Calculated properties

crystal; space group; case; functional; remark; substitutional energy [eV]
Ti5Cu3; P4/mmm; Nb substituting for Ti (site 2 of 3), 1 in 20; GGA-PBEsol; -; 0.4
Al2NiPt; I-4m2, tetragonal; substitutional Ag impurity at the Pt site, 1/9 substitution; HSE; doubtful; 2.4
Au3O4; P21/c; Ag substituting for Au (site 2 of 2), 1 in 12; HSE; doubtful: it includes the strain energy of another functional's geometry; -1.2
tetragonal PdO; -; substitutional N impurity at the O site, 1/16 substitution; r2SCAN+D3(BJ)-ATM; -; 1.9
A15 Nb3Sn; Pm-3n; Ta substituting for Nb, 1 in 24; r2SCAN+SOC; doubtful: it includes the strain energy of another functional's geometry; 0.2
Rb2Cu2STe; Amm2; As substituting for S, 1 in 6; LDA; doubtful: it includes the strain energy of another functional's geometry; 2.5
SnAg2BaSe3Te; P1, triclinic; substitutional Zn impurity at the Ag site (site 1 of 2), 1/8 substitution; HSE; doubtful: it includes the strain energy of another functional's geometry; 0.5
Co3Fe2Ge; P-3m1, trigonal; substitutional Ni impurity at the Fe site (site 2 of 3), 1/12 substitution; HSE; doubtful: it includes the strain energy of another functional's geometry; 1.0
MgZn5S3Se3; Cm; Al substituting for Zn (site 4 of 5), 1 in 15; WC; doubtful: it includes the strain energy of another functional's geometry; 1.0
AlTi; P3m1, trigonal; substitutional Nb impurity at the Ti site (site 1 of 5), 1/20 substitution; r2SCAN-L; doubtful: it includes the strain energy of another functional's geometry; 0.2
Mo3TaSe8; Pmm2, orthorhombic; substitutional S impurity at the Se site (site 3 of 4), 1/16 substitution; r²SCAN; doubtful: it includes the strain energy of another functional's geometry; -0.4
CuScBaS3; Cmcm, orthorhombic; substitutional As impurity at the S site (6-fold site), 1/18 substitution; SCAN+rVV10; doubtful: it includes the strain energy of another functional's geometry; 3.0
Ti8C5; R-3m; S substituting for C (site 3 of 3), 1 in 10; r²SCAN; -; 0.1
BiSn4La3; I4/mcm, tetragonal; substitutional Ga impurity at the Sn site, 1/16 substitution; r²SCAN; -; -0.1
InMnTi2; P4/mmm, tetragonal; substitutional Tl impurity at the In site, 1/8 substitution; GGA-PBEsol; -; 0.5
Hf3Ge2; P4/mbm; Cr substituting for Ge, 1 in 12; PET-OMat-S (machine-learned potential); -; 2.4
Sc5SiS4; I4/m; Al substituting for Si, 1 in 4; r²SCAN; -; 1.8
Bi2Sb2Te3; R-3m; As substituting for Bi, 1 in 8; HSE; doubtful: it includes the strain energy of another functional's geometry; 0.1
RhPCl2; -; substitutional Te impurity at the P site in a sheet, 1/9 substitution; GGA-PBEsol; doubtful: the cell isn't fully relaxed; 1.7
beta1-AlCu3; -; substitutional Mg impurity at the Al site, 1/8 substitution; HSE; doubtful; 0.5
2H-MoS2; P63/mmc; Pt substituting for Mo, 1 in 8; rVV10; -; 4.3
Al4RhRu3; P4/mmm, tetragonal; substitutional Cd impurity at the Al site (next to 4 Rh and 4 Ru), 1/16 substitution; TM; doubtful: it includes the strain energy of another functional's geometry; 2.7
Fe2CoPd9; P4/mmm; Ni substituting for Co, 1 in 4; GGA-PBEsol; -; -0.2
Sn6Sb2TeSe3; P-1; P substituting for Se (site 2 of 2), 1 in 9; r²SCAN; doubtful: the cells may differ in a second way, such as a distortion that only some of them made, so their differences needn't come from the stated change; 0.8